Compound  Space group  System  Method  Result
ScGa2AlN4  I-4, no. 82  -  PET-MAD-S 1.6+D3(BJ) (machine-learned potential)  atomic volume 11.7 Å3/atom
Al4P2AsSb  Amm2, no. 38  -1.5% biaxial strain in the (001) plane  N12  E_strain 4.289 meV per atom; mean biaxial stress (tension positive) -1.866 GPa